First-principles data

Crystal; System; Functional; Mg Bader charge q (ground state) [e]
GaN; defect pair of a Mg-on-Ga substitution and an Al-on-Ga substitution, charge -1, atom: Mg with 4 N at 2.03 to 2.04 Å, part of the defect; r2SCAN meta-GGA; 1.62